Calculated properties

At the r²SCAN level, O on C's site in C [Fd-3m] (charge +1, 1 unpaired electron) shows a d(O–C) for the 3 closest C atoms of 1.55 Å, an O–C stretching force constant for the 3 nearest C neighbors of 1.2 eV/Å², a distance between O and its 4th closest C neighbour of 2.09 Å and an O–C stretching force constant for the 4th nearest C atom of 5.7 eV/Å².